Calculated properties

Compound  Space group  System  Theory  Result
orthorhombic Fe2Co2PtNi  Amm2, #38  +2.4% equibiaxial strain in (010)  revPBE  magnetic moment per atom 1.65 μ_B/atom
trigonal MgBe2P2  P-3m1, #164  -  revPBE  calculated direct gap E_g,dir 2.764 eV